Relaxed structures from a DFT study of Sr on Sn's site in Zn2SnO4 (P4122)

They can include metastable forms and reference structures, such as a clean host or a free molecule. Learned potentials proposed many of the starting structures, and made any amorphous part.

A periodic cell (O64Sn15SrZn32, charge -1, net moment 1 μB), relaxed in DD-RSH-CAM with forces of up to 0.13 eV/Å left:
112
Lattice="6.133 6.133 -8.6148 6.133 -6.133 -8.6148 -6.133 6.133 -8.6148" pbc="T T T"
Zn 4.759 6.15 -23.709
O 4.523 3.214 -21.651
O 4.559 6.055 -21.597
Zn 6.118 4.734 -21.52
O 7.715 3.199 -21.436
O 2.94 4.549 -19.493
O 6.199 1.578 -19.364
Sn 7.562 3.058 -19.385
O 6.223 4.559 -19.443
O 9.042 1.595 -19.283
O 2.944 7.741 -19.276
Zn 4.606 4.549 -18.272
O 1.355 3.026 -17.394
O 7.738 0.089 -17.289
O 7.736 2.939 -17.341
O 1.573 6.222 -17.294
O 1.592 9.02 -17.329
O 10.694 0.126 -17.192
Sr 3.045 1.305 -17.223
Zn 6.105 1.392 -17.221
Sn 9.182 1.463 -17.228
O 4.565 6.213 -17.18
Sn 3.076 7.55 -17.233
O 4.716 2.998 -17.086
Zn 1.528 4.567 -16.184
Zn 7.665 4.577 -16.149
Zn 1.507 10.496 -16.031
O 9.362 1.596 -15.178
O 3.184 7.721 -15.186
Zn 4.795 0.027 -15.057
O -0.056 1.591 -15.139
O 6.107 1.598 -15.08
Sn -1.435 3.07 -15.071
Sn 4.697 3.053 -15.072
Zn -1.399 6.131 -15.083
Zn 4.74 6.117 -15.078
O -0.099 7.728 -15.131
Sn -1.486 9.196 -15.073
O 9.327 -1.579 -14.982
O 3.195 4.541 -14.975
O -0.093 4.566 -15.016
O 6.054 4.565 -15.005
O -0.12 10.67 -14.996
O 3.316 1.576 -14.906
Zn 1.601 1.557 -13.97
Zn 7.716 1.565 -13.983
Zn 1.54 7.67 -13.99
O 4.5 -2.945 -13.038
O -1.585 3.194 -13.026
O 4.59 3.253 -12.989
O -1.571 6.037 -12.994
O 4.552 6.053 -12.977
O 7.695 -2.878 -12.859
Sn 3.063 -1.45 -12.914
Zn 6.142 -1.394 -12.927
Sn 9.197 -1.431 -12.926
O 1.569 -0.103 -12.862
O 4.565 -0.118 -12.938
O 7.731 -0.061 -12.863
Sn -3.05 4.679 -12.931
Zn 0.014 4.742 -12.929
Sn 3.08 4.686 -12.93
Zn 6.128 4.71 -12.948
O 1.588 6.045 -12.871
O 1.605 3.215 -12.812
O 7.75 3.212 -12.8
Zn 4.601 1.561 -11.88
Zn -1.601 7.686 -11.869
Zn 4.536 7.686 -11.868
Zn -1.537 1.546 -11.843
O 2.92 -1.6 -10.87
O 6.204 -1.544 -10.864
O 0.115 4.539 -10.854
O 2.945 4.543 -10.875
O -3.175 4.554 -10.872
O -3.341 7.706 -10.938
O 6.169 -4.53 -10.764
Sn 7.57 -3.043 -10.791
Zn 1.399 -0.008 -10.767
Zn 7.523 0.017 -10.782
Sn 1.471 3.067 -10.775
Sn 7.605 3.094 -10.757
O 6.257 4.598 -10.794
Zn 1.379 6.138 -10.761
O 0.105 1.581 -10.721
O 2.943 1.594 -10.67
O 6.233 1.615 -10.725
Zn 4.591 -1.536 -9.714
Zn -1.474 4.547 -9.672
Zn 4.588 4.614 -9.697
Zn 6.056 -4.584 -8.683
O 1.585 0.094 -8.665
O 1.595 2.935 -8.724
O -4.893 5.916 -8.721
O 4.556 0.101 -8.572
Zn 0.002 1.394 -8.613
Zn 6.133 1.396 -8.627
Sn 3.067 1.456 -8.623
O 4.498 -3.17 -8.509
O -1.59 2.888 -8.506
O 4.535 2.946 -8.511
O -1.303 6.01 -8.465
Zn 1.51 4.607 -7.539
O 3.19 1.593 -6.573
O -0.1 1.574 -6.511
Sn -1.459 3.06 -6.463
O 3.209 -1.603 -6.363
O -2.969 4.51 -6.355
O -0.078 4.514 -6.36
Zn 1.534 1.578 -5.385
O 1.567 -0.123 -4.353
Zn 1.368 0.094 -2.35

A periodic cell (O64Sn15SrZn32, net moment 2 μB), relaxed in DD-RSH-CAM with forces of up to 0.12 eV/Å left:
112
Lattice="6.133 6.133 -8.6148 6.133 -6.133 -8.6148 -6.133 6.133 -8.6148" pbc="T T T"
Zn 4.764 6.149 -23.712
O 4.524 3.218 -21.657
O 4.554 6.056 -21.604
Zn 6.116 4.742 -21.524
O 7.719 3.198 -21.441
O 2.943 4.549 -19.497
Sn 7.567 3.068 -19.395
O 6.225 4.562 -19.445
O 6.185 1.589 -19.328
O 9.041 1.599 -19.287
O 2.95 7.747 -19.279
Zn 4.61 4.565 -18.282
O 1.41 2.994 -17.392
O 7.709 0.122 -17.278
O 7.754 2.957 -17.34
O 1.571 6.218 -17.296
O 1.6 9.026 -17.335
O 10.698 0.121 -17.195
Sr 3.07 1.323 -17.243
Zn 6.207 1.54 -17.171
Sn 9.204 1.463 -17.237
O 4.567 6.217 -17.173
Sn 3.069 7.542 -17.234
O 4.731 2.992 -17.087
Zn 1.529 4.562 -16.191
Zn 1.506 10.493 -16.026
O 9.364 1.597 -15.186
O 3.188 7.749 -15.191
O 6.002 -1.525 -15.06
O -0.052 1.589 -15.144
O 6.096 1.608 -15.092
Sn -1.428 3.067 -15.079
Sn 4.688 3.085 -15.063
Zn -1.39 6.133 -15.094
Zn 4.749 6.148 -15.073
O -0.096 7.73 -15.136
Sn -1.482 9.199 -15.079
O 3.177 -1.574 -14.97
O 9.324 -1.577 -14.986
O 3.197 4.547 -14.977
O -0.087 4.564 -15.029
O 6.055 4.579 -15.007
O -0.118 10.671 -14.994
Zn 4.771 0.105 -14.873
O 3.33 1.568 -14.924
Zn 1.595 1.559 -13.972
Zn 7.73 1.565 -13.984
Zn 1.539 7.672 -14
O 4.518 -2.919 -13.053
O -1.582 3.199 -13.032
O 4.59 3.264 -12.989
Zn 0.02 4.74 -12.951
O -1.567 6.036 -13
O 4.553 6.069 -12.984
O 7.683 -2.87 -12.871
Sn 3.054 -1.449 -12.905
Zn 6.142 -1.41 -12.914
Sn 9.196 -1.431 -12.931
O 1.57 -0.095 -12.859
O 4.567 -0.114 -12.878
O 7.717 -0.067 -12.874
Sn 3.075 4.705 -12.928
Zn 6.128 4.728 -12.939
O 1.582 6.056 -12.867
O 1.615 3.219 -12.819
O 7.753 3.212 -12.808
Zn -1.535 1.54 -11.858
Zn -1.591 7.693 -11.892
Zn 4.543 7.702 -11.872
Zn 4.599 1.587 -11.844
O 2.921 -1.601 -10.868
O 0.121 4.54 -10.866
O -3.171 4.556 -10.888
O 2.944 4.556 -10.876
O -3.327 7.707 -10.941
O 6.176 -4.526 -10.766
Sn 7.576 -3.041 -10.796
O 6.211 -1.551 -10.849
Zn 1.394 0.001 -10.765
Zn 7.522 0.01 -10.781
Sn 1.484 3.067 -10.781
Sn 7.604 3.09 -10.764
O 6.267 4.603 -10.805
Zn 1.369 6.151 -10.76
O 0.1 1.597 -10.723
O 2.943 1.599 -10.667
O 6.238 1.614 -10.723
Zn -1.5 4.361 -9.831
Zn 4.592 -1.53 -9.711
Zn 4.595 4.614 -9.7
Zn 6.075 -4.591 -8.676
O 1.583 0.106 -8.667
O 1.599 2.949 -8.729
O -4.864 5.923 -8.711
O 4.554 0.104 -8.576
Zn 0.006 1.398 -8.616
Zn 6.131 1.398 -8.629
Sn 3.07 1.464 -8.62
O 4.519 -3.178 -8.518
O -1.595 2.892 -8.526
O 4.541 2.951 -8.518
O -1.26 5.92 -8.531
Zn 1.545 -1.528 -7.531
Zn 1.542 4.613 -7.547
O 3.192 1.597 -6.574
O -0.1 1.617 -6.521
Sn -1.467 3.094 -6.482
O 3.216 -1.602 -6.375
Zn 1.538 1.585 -5.398
O 1.572 -0.112 -4.36
Sn 3.083 -1.45 -4.338
Zn 1.367 0.103 -2.362

A periodic cell (O64Sn15SrZn32, charge +1, net moment 3 μB), relaxed in DD-RSH-CAM:
112
Lattice="6.133 6.133 -8.6148 6.133 -6.133 -8.6148 -6.133 6.133 -8.6148" pbc="T T T"
Zn 4.763 6.154 -23.698
O 4.538 3.215 -21.658
O 4.549 6.048 -21.592
Zn 6.122 4.748 -21.525
O 7.725 3.197 -21.44
O 2.93 4.511 -19.489
Sn 7.591 3.075 -19.39
O 6.227 4.553 -19.445
O 6.224 1.584 -19.329
O 9.065 1.604 -19.284
O 2.943 7.743 -19.281
Zn 4.622 4.563 -18.277
O 1.431 2.989 -17.413
O 7.725 0.122 -17.278
O 7.761 2.954 -17.338
O 1.566 6.212 -17.304
O 1.593 9.019 -17.332
O 10.718 0.122 -17.195
Sr 3.054 1.307 -17.211
Zn 6.217 1.53 -17.165
Sn 9.216 1.463 -17.233
O 4.563 6.211 -17.175
Sn 3.067 7.538 -17.233
O 4.716 2.968 -17.102
Zn 1.533 4.575 -16.18
Zn 1.502 10.48 -16.021
O 9.364 1.598 -15.18
O 3.194 7.744 -15.19
O 6 -1.522 -15.062
O -0.054 1.597 -15.138
O 6.094 1.609 -15.091
Sn -1.439 3.073 -15.065
Sn 4.691 3.087 -15.076
Zn -1.39 6.13 -15.098
Zn 4.749 6.148 -15.075
O -0.1 7.733 -15.121
Sn -1.486 9.206 -15.084
O 3.173 -1.576 -14.977
O 9.316 -1.582 -14.973
O 3.318 1.561 -14.955
O 3.2 4.545 -14.984
O -0.086 4.559 -15.032
O 6.062 4.582 -15.006
O -0.121 10.679 -15
Zn 4.776 0.108 -14.873
Zn 1.591 1.56 -13.963
Zn 7.729 1.568 -13.982
Zn 1.554 7.671 -14.007
O 4.53 -2.911 -13.048
O -1.59 3.204 -13.018
O 4.583 3.25 -13.006
Zn 0.041 4.721 -12.957
Zn 6.132 4.701 -12.958
O -1.546 6.028 -13.004
O 4.57 6.062 -12.978
Sn 3.053 -1.447 -12.911
Zn 6.13 -1.385 -12.937
Sn 9.197 -1.439 -12.925
O 1.57 -0.095 -12.862
O 4.556 -0.101 -12.89
O 7.716 -0.074 -12.866
Sn -3.047 4.692 -12.924
Sn 3.082 4.698 -12.93
O 1.593 6.057 -12.87
O 7.685 -2.893 -12.827
O 1.617 3.219 -12.821
O 7.743 3.23 -12.803
Zn -1.366 7.687 -12.012
Zn -1.535 1.537 -11.854
Zn 4.54 7.702 -11.885
Zn 4.585 1.589 -11.838
O -3.237 7.7 -11.019
O 2.919 -1.588 -10.871
O 6.158 -1.499 -10.851
O 0.119 4.538 -10.871
O -3.198 4.574 -10.861
O 2.936 4.559 -10.877
O 6.211 -4.522 -10.756
Sn 7.49 -2.962 -10.782
Zn 1.388 0.004 -10.765
Zn 7.512 0.044 -10.79
Sn 1.478 3.063 -10.784
Sn 7.595 3.077 -10.759
O 6.206 4.543 -10.812
Zn 1.398 6.132 -10.754
O 0.095 1.594 -10.721
O 2.938 1.601 -10.66
O 6.224 1.61 -10.719
Zn -1.497 4.351 -9.832
Zn 4.547 -1.505 -9.689
Zn 4.557 4.595 -9.684
O 1.577 0.102 -8.665
O 1.59 2.951 -8.728
O -4.875 5.93 -8.731
Zn 6.065 -4.573 -8.64
O 4.544 0.113 -8.558
Zn 0 1.396 -8.618
Zn 6.125 1.396 -8.621
Sn 3.056 1.466 -8.611
O -1.258 5.928 -8.554
O 4.521 -3.167 -8.509
O -1.599 2.888 -8.525
O 4.531 2.946 -8.511
Zn 1.551 -1.53 -7.531
Zn 1.541 4.611 -7.548
O 3.185 1.602 -6.563
O -0.101 1.616 -6.517
Sn -1.467 3.095 -6.482
O 3.207 -1.591 -6.349
Zn 1.53 1.587 -5.408
O 1.6 -0.06 -4.265
Zn 1.218 0.003 -2.298
